* monoclinic HfO2 (space group P21/c), interstitial Ni, charge +2, atom: Hf with 7 O at 2.04 to 2.20 Å, 3.0 Å from the defect: HSE06 ΔSCF on r²SCAN geometries (remark: such values missed their lab check, which had only other elements; the frozen core may make Hf's shifts 10 to 20% too large) core-level Hf 4f binding-energy shift (relative to the perfect crystal) 0.63 eV